Computed values

When the (11-20) surface plane of CsNiCl3-type RbCoCl3 (6.9 Å film) is calculated with HSE06, the magnetic moment is 0.60 μB per atom.

When the (010) surface of Ca2MnBiO6 [C2/m] (5.6 Å film) is calculated with HSE06 (remark: not the ground state), the magnetic moment is 0.20 μB per atom.

When CoAg2Cu [P3m1, #156] is calculated with GGA-PBEsol, the bulk modulus K is 147 GPa.

When Ga substituting for Ir in CaIrO3 [Cmcm] (1 in 6) is calculated with r2SCAN+SOC, the near-Fermi-level density of states (DOS, window half-width ≈ 0.4 eV) is 0.416 states/eV per atom.